First-principles data

* alpha-Al2O3 [R-3c], Mg on Al's site, charge 0, spin 1/2, about C1 symmetry, nucleus: Al with 6 O at 1.83 to 1.98 Å, 1.87 Å from the atom with the most spin: PBEsol on HSE06 geometries (remark: the isotropic part lacks core polarization) isotropic ²⁷Al hyperfine coupling a -16.4 MHz, axial ²⁷Al hyperfine coupling b (A∥ = a + 2b) 0.44 MHz
* p(2×2) asymmetric-dimer reconstruction of clean Ge(100), surface Ge atom (bonded to 3 Ge, and to O of the adsorbate; 0.6 Å below the adsorbate-free surface's top heavy atom) beside intact adsorbed acetylacetone (enol), adsorbate coverage of 0.78 per nm²: r2SCAN ΔSCF on r2SCAN+rVV10 geometries (remark: a 3p hole stands in for the 3d one) core-level Ge 3d5/2 binding energy (from the vacuum level of the adsorbate-free surface, calibrated to one measured line) 34.16 eV, core-level Ge 3d5/2 binding-energy shift (relative to the substrate's own line) 0.36 eV, initial-state part of the Ge 3d5/2 shift (relative to the substrate's own line) 0.14 eV, final-state (screening) part of the Ge 3d5/2 shift (relative to the substrate's own line) 0.22 eV
* Al4Ca (amorphous), quenched from the melt: LDA on PBEsol geometries (remark: a learned potential made the glass) density of states at the Fermi level 0.44 states/(eV atom), energy above the I4/mmm crystal 0.094 eV/atom
* non-crystalline HfO2 with 6.7 surface OH groups per square nanometer, H2 adsorbed on a full inhibitor layer of butylphosphonic acid (bound by BuPO3H2 + OH* → PC4H10O3* + H2O; 3.3 per nm²), 1.19 nm² surface unit cell, gas-phase pressure of 10 Pa: transition-state theory on HSE06-D3(BJ)//r2SCAN+rVV10 (remark: r2SCAN+rVV10 missed its lab check on layers' densities and losses; one patch of a glass that a learned potential made) log10 of the equilibrium fractional coverage by the intact molecule, ignoring reactions (250 °C) -6.5
* the gas-phase dissociative electron attachment e⁻ + WF2Cl → WFCl⁻ + F: r2SCAN-D4//ωB97X-D3(BJ) (remark: not checked against measurements; a ground state's spin is unsure) thermochemical threshold energy at 0 K 4.35 eV
* 4H-SiC, silicon self-interstitial (Si_i), total magnetic moment 0 μB for q = +4 and 1 μB for q = +3, metastable configuration at q = +4: DD-r2SCAN (remark: one charge is never the lowest (negative U); an unsure charge correction) transition level above valence band (+4/+3) 0.11 eV, transition level below conduction band (+4/+3) 3.39 eV
* H-decorated Σ5 (210)[001] symmetric tilt GB in face-centred cubic Cu, interstitial site, solute coverage 3.5 atoms/nm²: r2SCAN + Landauer transport (remark: this method missed its lab check on pure metals' clean boundaries) specific resistance added to the clean boundary's 0.082 fΩ m², specific resistance 0.224 fΩ m², mean electron reflection probability 20.6 %, Landauer conductance per area 0.9188 ×10¹⁵ S/m²
* +2 charged peroxide defect (self-trapped holes) in amorphous indium gallium zinc oxide (In:Ga:Zn = 2:1:1), charge +2, as a peroxide ion, with O bonded to In at 2.21 Å, In at 2.24 Å, In at 2.46 Å, and O bonded to Ga at 2.02 Å, Zn at 2.04 Å, Zn at 2.48 Å: r²SCAN (remark: a learned potential made the glass; the holes would rather be in the valence band) O-O bond length 1.496 Å, highest harmonic wavenumber of the defect's atoms, with the host held 823 cm-1, mean Bader charge of that O -0.71 e
* gas-phase reaction Al(CH3CH(CH3)O)(CH3)2 + Si(OOH)(OSiH3)3 → Al(OOSi(OSiH3)3)(CH3CH(CH3)O)(CH3) + CH4, second reactant: a molecular model of a hydroperoxide; surface modeled: silica: transition-state theory with Eckart tunneling on PW6B95-D3(BJ)//ωB97X-D3(BJ) (remark: not checked against measurements; another of the model's groups binds in the highest saddle, which may lie too low; overstated, as the saddle lies below the reactants) log10 of the rate constant in cm³ molecule⁻¹ s⁻¹ (100 °C, high-pressure limit) -15.1, log10 of the rate constant in cm³ molecule⁻¹ s⁻¹ (200 °C, high-pressure limit) -16.0, log10 of the rate constant in cm³ molecule⁻¹ s⁻¹ (300 °C, high-pressure limit) -16.5, log10 of the rate constant in cm³ molecule⁻¹ s⁻¹ (400 °C, high-pressure limit) -16.8
* SiBCN (amorphous, 8 at% H, model formula Si28B24N54C8H10), one CH4 molecule, lowest-energy site in one cell, centered 2.61 Å from the nearest atom of the pristine glass, shortest H–H contact 2.04 Å: r2SCAN+rVV10 (remark: not checked against measurements; the glass is a bond-switching model; bonds of the glass change; for the intact gas, which may also react with the glass; counted from a lower form of the glass) solution energy (from the free gas, negative if bound) -0.11 eV, zero-point correction to the solution energy 0.09 eV
* non-crystalline InGaZnO4 carrying 6.9 OH per nm² of surface, C atom (in CO2; bonded to 2 O, and to O of the surface) of reacted CO2 (turned into CHO3 (with OH from the slab, on In and Zn)), adsorbate coverage of 0.86 per nm²: r2SCAN ΔSCF on r2SCAN+rVV10 geometries (remark: not checked against measurements; one small patch, and a learned potential made the glass; the surface is metastable, as it has a lower form; other products may be lower) initial-state part of the C 1s shift (relative to C bonded to 2 O in gaseous CO2) 0.07 eV
* reaction Al(CH3)3* → Al(CH3)2* + CH3* on Al/Ni-terminated NiAl(110) precovered with 0.6 iPr-amd per nm², 1.64 nm² cell, iPr-amd: N,N'-diisopropylacetamidinate: harmonic transition-state theory on r2SCAN+rVV10//rev-vdW-DF2 (remark: the same calculation in rev-vdW-DF2 missed its lab check on clean surfaces' barriers; may be too fast, as any rise to the separated fragments isn't counted) log10 of the forward rate constant in s⁻¹ (200 °C) 12.2, log10 of the forward rate constant in s⁻¹ (300 °C) 12.3, log10 of the forward rate constant in s⁻¹ (400 °C) 12.4, log10 of the reaction probability per collision from the gas (300 °C, if the layer doesn't block it) 0.0
* bond cleavage in Br2* to give 2 Br* at the tetragonal MoSi2(112) surface terminated by Si atoms: rev-vdW-DF2 (remark: not checked against measurements) reaction energy (each species adsorbed separately) -2.58 eV
* Nb–Au pair (neutral atoms, isolated), zero of energy at infinitely separated atoms, lowest electronic state obtained: scalar-relativistic ωB97M-V (remark: not checked against measurements) interaction energy (0.8 Å apart) 693.8 eV, interaction energy (0.9 Å apart) 416.8 eV, interaction energy (1 Å apart) 255.0 eV, interaction energy (1.1 Å apart) 158.8 eV, interaction energy (1.2 Å apart) 100.2 eV, interaction energy (1.3 Å apart) 63.68 eV
* rhombohedral MoS2, lanthanum-for-molybdenum substitution (La_Mo): HSE06 (remark: a lower state may be missing; not checked against measurements) highest stable charge 0.00 e
* non-crystalline Ga-Zn oxide of metal composition Ga:Zn = 1:5, O atom (bonded to 4 Zn; 3.01 Å from the defect) at an O vacancy (charge 0; the missing O was bonded to 4 Zn; nearest metals Zn at 1.5 Å, Zn at 1.7 Å, Zn at 2.0 Å, Zn at 2.1 Å and Zn at 2.8 Å): HSE06 on r2SCAN geometries (remark: such values missed their lab check; a learned potential made the glass) quadrupole coupling C_Q of ¹⁷O 2.34 MHz